tetragonal TaLi$_{2}$SbO$_{6}$ in P4/m by DFT (PBE) (remark: doubtful) -> directionally averaged hole effective mass (harmonic mean) 1.615 mₑ
trigonal GeYSb$_{3}$Te$_{7}$ in P3m1 by DFT (r2SCAN) -> directionally averaged hole effective mass (harmonic mean) 0.104 mₑ
monoclinic ordered Hf$_{0.25}$Ti$_{0.75}$O$_{2}$ in C2/m, (100) in-plane biaxial strain of +2% by DFT (PBE) -> directionally averaged hole effective mass (harmonic mean) 2.506 mₑ
Cs2AgInCl6 double perovskite in Fm-3m, +1% uniaxial strain along [111] by mBJ (remark: doubtful) -> directionally averaged hole effective mass (harmonic mean) 0.955 mₑ